First-principles data

Crystal, Space group, Theory, Volume [Å³/atom]
AgBiVO5, C2/c, r²SCAN, 15.0
Rb3LiTl2I6, C2/m, r²SCAN+rVV10, 42.5
Rb2HgSe, Fm-3m, r²SCAN+rVV10, 33.9
PuCoSn, P-62m, r²SCAN, 20.2
Hf2Ni5Ir, Pbam, r²SCAN, 13.1
Cs2KPBr6, P21/c, r²SCAN+rVV10, 35.5
MgMnAu2, P4/mmm, r²SCAN, 17.0
CsPd2F6, Fd-3m, r²SCAN, 17.4
BaP6N12H4, Fmm2, r²SCAN, 11.2
C24H24Cl6Cu2N4O8, P-1, r²SCAN+rVV10, 11.0
CrIrGa2, Fm-3m, r²SCAN, 14.1
Ba2Ag3In2, Cmcm, r²SCAN, 28.9